With MACE-MPA-0 (machine-learned potential), we obtain for AlFe3Ge(10-11) surface (R-3m) (film 12.6 angstroms in thickness) a γ_surf of 1.64 J m⁻².
Calculations on Mn(0001) surface (P63/mmc) (film 4.0 angstroms in thickness) with vdW-DF3-opt1 yield a γ_surf of 2.96 J m⁻².
Calculations on Ga2Mn2Si(10-10) surface (P-3m1) (film 10.4 angstroms in thickness) with r2SCAN+rVV10 yield a γ_surf of 1.71 J m⁻².
Calculations on Al3ZnMg3(0001) surface (P63/m) (film 11.7 angstroms in thickness) with DFT-HSE06 (remark: doubtful: it includes the strain energy of another functional's geometry) yield a γ_surf of 0.69 J m⁻².